Computed values

a-InGaZnO4 (cooling rate 3 K/ps), Zn atom (bonded to 5 O; 3.83 Å from the defect) at an O vacancy holding two H (charge 0; as two H on metals; the missing O was bonded to 3 In and 1 Zn; nearest metals Zn at 1.9 Å, In at 2.2 Å, In at 2.2 Å, In at 2.3 Å and Ga at 3.1 Å) by DFT (r2SCAN) (remark: such values missed their lab check; a learned potential made the glass) => ⁶⁷Zn C_Q -23.7 MHz, EFG asymmetry parameter η 0.55
Hf_Zr at the 180° domain wall on (110) in polar orthorhombic Hf0.5Zr0.5O2 (space group Pca2_1), with the tetragonal pattern reversed and the polar layers in register, cations ordered in planes that alternate along c, charge 0, defect at (0.5, 0, 0.5) of the non-polar parent's cell, one defect per 74 Å² of wall by HSE06 on r2SCAN+rVV10 geometries (remark: not checked against measurements) => energy of attraction between the defect and the domain wall (negative if they repel) 0.006 eV, unsigned energy difference of the defect between the two domains 0.001 eV
decomposition of adsorbed CHOH to adsorbed CH and adsorbed OH on the Ru(10-15) surface by r2SCAN+rVV10//rev-vdW-DF2 (remark: the same calculation in rev-vdW-DF2 missed its lab check) => activation energy from the adsorbed reactant 0.41 eV
the aqueous cleavage of the Si-O bond of Si(CH3)(OH)2-OSiH3 (a cluster model of a low-k organosilicate) by HF with acetic acid, 3 further explicit waters, etchant at 1 mol/L, its parts already together, an alternative to the lowest path found, associative path by r2SCAN-D4/SMD//B3LYP-D4 (remark: this method missed its lab check) => Gibbs energy of activation at 25 °C taken as the largest increase from the reactants or any preceding minimum 50.1 kJ/mol
amorphous SiO2 (low density), one CO2 molecule, most stable location in one simulation box, center-to-nearest-atom distance in undisturbed glass: 2.85 Å, shortest contact: C···O 2.86 Å by rev-vdW-DF2 on r2SCAN+rVV10 geometries (remark: not checked against measurements; the glass is a bond-switching model) => ΔE_sol (free gas → dissolved state, negative if exothermic) -0.38 eV
isolated Al adatom on one pseudomorphic Al layer grown on Cu(111) by DFT (PBEsol) (remark: the same calculation in r2SCAN+rVV10 missed its lab check on metal adatoms; the adatom is metastable, as it's lower once it enters or rearranges the surface; the adatom is partly embedded, or the surface buckles under it; the added element's arrangement is assumed) => ΔE_ads from the free atom (negative = exothermic) -3.227 eV
non-crystalline Al2O3 with 7.2 surface OH groups per square nanometer, H2 adsorbed on a full inhibitor layer of bis(dimethylamino)dimethylsilane (bound by SiMe2(NMe2)2 + H* → SiC4H12N* + C2H7N; 1.8 per nm²), simulation cell cross-section 1.11 nm² by r2SCAN+rVV10 (remark: one patch of a glass that a learned potential made; the slab has a lower form) => adsorption-induced dipole moment per cell, positive if its positive end points away from the surface 0.00 e Å, ZPVE contribution to the adsorption energy 0.10 eV, entropy change on adsorption (harmonic approximation, 250 °C, 1 bar) -99 J/(mol K)
Si [Fd-3m], interstitial Cr at the intrinsic stacking fault on (111), charge +1 by PBEsol on r2SCAN geometries (remark: not checked against measurements) => segregation energy at the lowest-energy site in the fault (negative = bound) 0.107 eV, ΔE_seg (most favorable site near the fault, negative = segregation favored) -0.008 eV